DFT results

DFT (r2SCAN) run on PdSi2Y in Pnma finished: nearest-neighbour bond length d(Pd–Si) = 2.37 Å, smallest silicon–silicon separation d_min = 2.39 Å, nearest-neighbour bond length d(Y–Si) = 2.96 Å
DFT (r2SCAN) run on B6Th in Pm-3m finished: smallest boron–boron separation d_min = 1.62 Å, nearest-neighbour bond length d(Th–B) = 3.02 Å
DFT (r2SCAN) run on Sr4GaGe3 in Pmm2 finished: nearest-neighbour bond length d(Ga–Ge) = 2.63 Å, smallest germanium–germanium separation d_min = 2.64 Å, nearest-neighbour bond length d(Sr–Ge) = 3.29 Å, nearest-neighbour bond length d(Sr–Ga) = 3.31 Å
DFT (r2SCAN) run on B12ClCs3H12 in R-3m finished: nearest-neighbour bond length d(B–H) = 1.20 Å, nearest-neighbour bond length d(Cs–H) = 3.08 Å, nearest-neighbour bond length d(H–Cl) = 3.46 Å
DFT (r2SCAN) run on MgTiZr3 in C2/m finished: smallest zirconium–zirconium separation d_min = 2.99 Å, nearest-neighbour bond length d(Zr–Ti) = 3.01 Å, smallest magnesium–magnesium separation d_min = 3.07 Å
DFT (r2SCAN) run on Ba6Pt2Rh in Pnnm finished: nearest-neighbour bond length d(Ba–Rh) = 3.01 Å, nearest-neighbour bond length d(Ba–Pt) = 3.15 Å
DFT (r2SCAN) run on SrPtCuSb2 in P4/nmm finished: nearest-neighbour bond length d(Pt–Sb) = 2.66 Å, nearest-neighbour bond length d(Cu–Sb) = 2.69 Å, nearest-neighbour bond length d(Sr–Sb) = 3.49 Å
DFT (r2SCAN) run on Hf2S3 in R-3 finished: nearest-neighbour bond length d(Hf–S) = 2.56 Å
r²SCAN+U run on O4TaTi in Cmmm finished: nearest-neighbour bond length d(Ta–O) = 1.97 Å, nearest-neighbour bond length d(Ti–O) = 2.02 Å
DFT (r2SCAN) run on PdV in P4/mmm finished: nearest-neighbour bond length d(V–Pd) = 2.74 Å
DFT (r2SCAN) run on F8IrK3 in I4/mmm finished: nearest-neighbour bond length d(Ir–F) = 2.01 Å, nearest-neighbour bond length d(K–F) = 2.66 Å
DFT (r2SCAN) run on Cu2MgMnS4 in I-42m finished: nearest-neighbour bond length d(Cu–S) = 2.28 Å, nearest-neighbour bond length d(Mn–S) = 2.30 Å, nearest-neighbour bond length d(Mg–S) = 2.45 Å
DFT (r2SCAN) run on SrPd2SiP in I4mm finished: nearest-neighbour bond length d(Si–P) = 2.31 Å, nearest-neighbour bond length d(Pd–Si) = 2.47 Å, nearest-neighbour bond length d(Sr–P) = 3.19 Å
r²SCAN+U run on Li2VO(P2O7) in P21/c finished: nearest-neighbour bond length d(P–O) = 1.51 Å, nearest-neighbour bond length d(V–O) = 1.61 Å, nearest-neighbour bond length d(Li–O) = 2.01 Å
r²SCAN+rVV10 run on Ba8AsP3Br4 in R-3m finished: nearest-neighbour bond length d(Ba–P) = 3.18 Å, nearest-neighbour bond length d(Ba–As) = 3.22 Å, nearest-neighbour bond length d(Ba–Br) = 3.47 Å
DFT (r2SCAN) run on CuPd2Pt4 in C2/m finished: nearest-neighbour bond length d(Pd–Pt) = 2.69 Å, nearest-neighbour bond length d(Pt–Cu) = 2.71 Å